DFT results

Ac3IO4 (P4/mmm, no. 123), temperature: 300 K by DFT-r2SCAN => lattice thermal conductivity (a) 5.5 W/(m K), lattice thermal conductivity (b) 5.5 W/(m K), lattice thermal conductivity (c) 0.80 W/(m K)
ordered In0.5Al0.5N (I-42d, no. 122), conduction electrons by r²SCAN + SOC => Seebeck coefficient at 300 K (doping 1e+18 per cm³) -291 μV/K, Seebeck coefficient at 300 K (doping 1e+19 per cm³) -120 μV/K, Seebeck coefficient at 300 K (doping 1e+20 per cm³) -32 μV/K
Ba2HfSnO6 (barium hafnium tin oxide) (Fm-3m, no. 225), holes by HSE06 + SOC => Seebeck coefficient at 900 K (doping 1e+18 per cm³) 847 μV/K, Seebeck coefficient at 900 K (doping 1e+19 per cm³) 649 μV/K, Seebeck coefficient at 900 K (doping 1e+20 per cm³) 450 μV/K, Seebeck coefficient at 900 K (doping 1e+21 per cm³) 254 μV/K
ordered CdTe0.25Se0.75 (Pmm2, no. 25) by r²SCAN+rVV10 => rms displacement along one axis at 298 K (Cd) 0.153 Å, rms displacement along one axis at 298 K (Te) 0.136 Å, rms displacement along one axis at 298 K (Se) 0.132 Å